With rev-vdW-DF2, we obtain for solid Ga2(C6H14NO)2(tBu)4 (C6H14NO has SMILES CC(C)(C)NCC[O-]) (molecular crystal, space group P21/c, 2 formula units per primitive cell) a mean Ga–O bond distance of 1.992 Å, a mean Ga–C bond distance of 2.028 Å, a min. intermol. H-H dist. of 2.11 Å, a shortest intermolecular C···H distance of 2.85 Å and a min. intermol. C-C dist. of 3.54 Å. Calculations on solid Ga(C9H19N)(C3HF6O)3 (C9H19N has SMILES CC1(C)CCCC(C)(C)N1, C3HF6O has SMILES [O-]C(C(F)(F)F)C(F)(F)F) (molecular crystal, space group P21/c, 4 formula units per primitive cell, hypothetical packing copied from the In analogue) with rev-vdW-DF2 yield a mean Ga–O bond distance of 1.846 Å, a mean Ga–N bond distance of 2.034 Å, a shortest intermolecular F···H distance of 2.29 Å, a min. intermol. F-F dist. of 2.83 Å and a min. intermol. H-H dist. of 2.40 Å.